vdW-DF-cx run on Nb₆RuIn (#200) finished: average DOS within approximately ±0.4 eV of the Fermi level = 0.810 states/eV per atom
r²SCAN+rVV10 run on BaMnAs₂O₈ (#12) (remark: not the ground state) finished: maximum spin magnetic moment on a single atom = 2.579 μB
GGA-PBEsol run on Hf₈C₄N₃ (#12), Nb at the Hf position (next to 4 C and 1 N), 1 out of 16 finished: substitution energy E_sub = 0.6 eV
r²SCAN run on (112̄0) Ti₄SiC₂As surface (#187), 4.6 Å slab finished: surface energy = 2.3 J/m^2
r²SCAN-L run on MgVO₃ (#63) finished: maximum spin magnetic moment on a single atom = 0.988 μB
PET-MAD-S 1.6 (machine-learned potential) run on Rb2SnZn2Te4 (C2/m) finished: ΔHf = -0.8 eV per atom
HISS run on Mg₂CdHgTe₄ (#156) finished: theoretical direct band gap = 1.622 eV, direction-averaged hole mass mh (harmonic mean) = 0.277 m_e
HSE06 run on copper cobaltite (#227), neutral vacancy on the Co sublattice, calculated in a cell of 28 atoms (remark: doubtful: the run may have ended in a false, metastable or unconverged electronic or spin state) finished: average DOS within approximately ±0.4 eV of the Fermi level = 0.094 states/eV per atom, spin polarisation near the Fermi level = -99.21 %